compound	symmetry	theory	result
magnesium rhodium nickel carbide (MgRhNi2C)	No. 123	PET-OMat-S (machine-learned potential)	shear modulus (Hill average) 69.21 GPa; Young's modulus (Hill average) 184.1 GPa; elastic constant C11 291.7 GPa; elastic constant C12 116.1 GPa; elastic constant C13 111.7 GPa; elastic constant C33 374.4 GPa
zirconium nickel germanide (ZrNiGe)	No. 186	PBEsol	density of states within about 0.2 eV of the Fermi level 0.266 states/eV per atom; shear modulus (Hill average) 90.65 GPa; Young's modulus (Hill average) 228.0 GPa; elastic constant C11 283.3 GPa; elastic constant C12 117.3 GPa; elastic constant C13 96.68 GPa